Calculated properties

sodium tetrafluoroaluminate (No. 63) | r2SCAN | shear modulus: 44.7 GPa | Young's modulus: 112 GPa
K2Ti5O8N2 (C2/m) | r2SCAN+rVV10 | shear modulus: 43 GPa | Young's modulus: 114 GPa
AcMn₂NaO₆ (No. 225) | r2SCAN | shear modulus: 118.7 GPa | Young's modulus: 297 GPa
sudburyite (palladium antimonide) (No. 194) | r2SCAN | shear modulus: 33 GPa | Young's modulus: 91 GPa
B₄CoScW₂ (No. 71) | PBE | shear modulus: 139.4 GPa | Young's modulus: 350 GPa
Al₄Be₃O₉ (No. 8) | r2SCAN | shear modulus: 144 GPa | Young's modulus: 350 GPa
CrSb₄V (No. 125) | r2SCAN | shear modulus: 19.5 GPa | Young's modulus: 52 GPa
Mg₂PbPt₂ (No. 127) | r2SCAN | shear modulus: 34 GPa | Young's modulus: 92 GPa
CuGeMn (No. 160) | r2SCAN | shear modulus: 35 GPa | Young's modulus: 95 GPa
F₄S₂Yb₃ (No. 139) | PBE | shear modulus: 42 GPa | Young's modulus: 109 GPa
SScSeY (No. 156) | PBE | shear modulus: 50 GPa | Young's modulus: 125 GPa
EuRe2Os2B4 (P-4) | r2SCAN | shear modulus: 106 GPa | Young's modulus: 280 GPa
CoO₄Tc (No. 12) | r2SCAN+U | shear modulus: 84 GPa | Young's modulus: 218 GPa
Ag₂MgPm (No. 225) | r2SCAN | shear modulus: 3.5 GPa | Young's modulus: 10.4 GPa
ordered K₁.₅Na₀.₅PtC₂ (No. 186) | r2SCAN | shear modulus: 18 GPa | Young's modulus: 47 GPa
CoGa₃Nd₃Ni₂ (No. 174) | PBE | shear modulus: 23.7 GPa | Young's modulus: 65 GPa